Calculated properties

| formula | space group | method | result |
|---|---|---|---|
| orthorhombic K₂Cu(SO₄)Cl₂ | Pnma | r2SCAN | mean phonon frequency (K) 121 cm-1; mean phonon frequency (Cu) 167 cm-1; mean phonon frequency (S) 663 cm-1; mean phonon frequency (Cl) 158 cm-1; mean phonon frequency (O) 491 cm-1 |
| orthorhombic Ba₃As₂O | Pbam | r²SCAN+rVV10 | mean phonon frequency (Ba) 88 cm-1; mean phonon frequency (As) 122 cm-1; mean phonon frequency (O) 264 cm-1 |
| monoclinic YMn₈Fe₄ | Cm | r2SCAN | mean phonon frequency (Y) 137 cm-1; mean phonon frequency (Mn) 183 cm-1; mean phonon frequency (Fe) 204 cm-1 |
| tetragonal BaSr₃Sb₂O | I4mm | r²SCAN+rVV10 | mean phonon frequency (Ba) 79 cm-1; mean phonon frequency (Sr) 115 cm-1; mean phonon frequency (Sb) 95 cm-1; mean phonon frequency (O) 288 cm-1 |
| orthorhombic Na₂PdS₂ | Cmc2₁ | r2SCAN | mean phonon frequency (Na) 150 cm-1; mean phonon frequency (Pd) 153 cm-1; mean phonon frequency (S) 234 cm-1 |
| cubic BaLu₂O₄ | Fd3̄m | r2SCAN | mean phonon frequency (Ba) 116 cm-1; mean phonon frequency (Lu) 131 cm-1; mean phonon frequency (O) 382 cm-1 |
| tetragonal Cs₂CaF₄ | I4/mmm | r2SCAN | mean phonon frequency (Cs) 63 cm-1; mean phonon frequency (Ca) 250 cm-1; mean phonon frequency (F) 199 cm-1 |
| NaBaZrF7 | Pnma | r2SCAN | mean phonon frequency (Na) 172 cm-1; mean phonon frequency (Ba) 98 cm-1; mean phonon frequency (Zr) 252 cm-1; mean phonon frequency (F) 285 cm-1 |
| apatite-type Sr₅(PO₄)₃F | - | r2SCAN | mean phonon frequency (Sr) 139 cm-1; mean phonon frequency (P) 643 cm-1; mean phonon frequency (O) 483 cm-1; mean phonon frequency (F) 230 cm-1 |
| tetragonal Cd₂TeSe | I4̄2d | r²SCAN+rVV10 | mean phonon frequency (Cd) 97 cm-1; mean phonon frequency (Te) 109 cm-1; mean phonon frequency (Se) 146 cm-1 |
| brownmillerite Ca₂Cr₂O₅ | - | r²SCAN+U | mean phonon frequency (Ca) 210 cm-1; mean phonon frequency (Cr) 311 cm-1; mean phonon frequency (O) 411 cm-1 |
| orthorhombic MoO₂F₂ | Cmcm | r²SCAN+rVV10 | mean phonon frequency (Mo) 291 cm-1; mean phonon frequency (O) 476 cm-1; mean phonon frequency (F) 335 cm-1 |
| monoclinic Ba₄LaRu₃O₁₂ | C2/m | r2SCAN | mean phonon frequency (Ba) 86 cm-1; mean phonon frequency (La) 151 cm-1; mean phonon frequency (Ru) 258 cm-1; mean phonon frequency (O) 368 cm-1 |
| monoclinic BaSrBi₂O₆ | P2₁ | r2SCAN | mean phonon frequency (Ba) 94 cm-1; mean phonon frequency (Sr) 125 cm-1; mean phonon frequency (Bi) 132 cm-1; mean phonon frequency (O) 316 cm-1 |
| trigonal Rb₆OTe₂ | P3̄m1 | r²SCAN+rVV10 | mean phonon frequency (Rb) 73 cm-1; mean phonon frequency (O) 249 cm-1; mean phonon frequency (Te) 66 cm-1 |
| triclinic AsTe | P1̄ | r²SCAN+rVV10 | mean phonon frequency 121 cm-1; Debye temperature of the mean phonon frequency 232 K; widest phonon gap 71 cm-1; zero point energy 22.5 meV/atom; isochoric specific heat at 298 K 0.237 J/(g K) |
| AlPSe | C2/m | r²SCAN+rVV10 | mean phonon frequency (Al) 309 cm-1; mean phonon frequency (P) 253 cm-1; mean phonon frequency (Se) 149 cm-1 |
| orthorhombic Ba₂OBr₂ | Ibam | r²SCAN+rVV10 | mean phonon frequency (Ba) 94 cm-1; mean phonon frequency (O) 320 cm-1; mean phonon frequency (Br) 82 cm-1 |
| BiNiB3O7 | Aem2 | r²SCAN+U | mean phonon frequency (Bi) 103 cm-1; mean phonon frequency (Ni) 246 cm-1; mean phonon frequency (B) 820 cm-1; mean phonon frequency (O) 562 cm-1 |
| tetragonal MgCdSe₂ | P4̄m2 | r²SCAN+rVV10 | mean phonon frequency (Mg) 249 cm-1; mean phonon frequency (Cd) 100 cm-1; mean phonon frequency (Se) 142 cm-1 |
| rhombohedral AcHICl | R3m | r²SCAN+rVV10 | mean phonon frequency (Ac) 90 cm-1; mean phonon frequency (H) 902 cm-1; mean phonon frequency (I) 82 cm-1; mean phonon frequency (Cl) 160 cm-1 |
| Li4Ba3As4 | Immm | r2SCAN | mean phonon frequency (Li) 279 cm-1; mean phonon frequency (Ba) 85 cm-1; mean phonon frequency (As) 124 cm-1 |
| triclinic FeMo₃S₄ | P1̄ | r2SCAN | mean phonon frequency (Fe) 143 cm-1; mean phonon frequency (Mo) 236 cm-1; mean phonon frequency (S) 285 cm-1 |
| Ag2ZnFeF7 | Imma | r²SCAN+U | mean phonon frequency (Ag) 76 cm-1; mean phonon frequency (Zn) 189 cm-1; mean phonon frequency (Fe) 282 cm-1; mean phonon frequency (F) 267 cm-1 |
| orthorhombic C₆H₄KN₃O₃S | P2₁2₁2₁ | r²SCAN+rVV10 | mean phonon frequency (K) 118 cm-1; mean phonon frequency (C) 855 cm-1; mean phonon frequency (O) 484 cm-1; mean phonon frequency (N) 674 cm-1; mean phonon frequency (H) 1661 cm-1; mean phonon frequency (S) 654 cm-1 |
| KNa2P3O9 | P-1 | r2SCAN | mean phonon frequency (K) 119 cm-1; mean phonon frequency (Na) 172 cm-1; mean phonon frequency (P) 627 cm-1; mean phonon frequency (O) 517 cm-1 |
| tetragonal CaGe₃ | I4/mmm | r2SCAN | mean phonon frequency (Ca) 155 cm-1; mean phonon frequency (Ge) 121 cm-1 |
| Cr3Si-type V₃Pt | - | r2SCAN | mean phonon frequency (V) 220 cm-1; mean phonon frequency (Pt) 124 cm-1 |
| MnAlCrO₄ spinel | Imma | r²SCAN+U | mean phonon frequency (Mn) 216 cm-1; mean phonon frequency (Al) 410 cm-1; mean phonon frequency (Cr) 326 cm-1; mean phonon frequency (O) 494 cm-1 |
| tetragonal ErCrO₄ | I4₁22 | r²SCAN+U | mean phonon frequency (Er) 130 cm-1; mean phonon frequency (Cr) 405 cm-1; mean phonon frequency (O) 427 cm-1 |
| MgPa4O10 | I4/m | r2SCAN | mean phonon frequency (Mg) 140 cm-1; mean phonon frequency (Pa) 140 cm-1; mean phonon frequency (O) 363 cm-1 |
| Sr2CoRuO6 | C2/m | r²SCAN+U | mean phonon frequency (Sr) 128 cm-1; mean phonon frequency (Co) 236 cm-1; mean phonon frequency (Ru) 266 cm-1; mean phonon frequency (O) 393 cm-1 |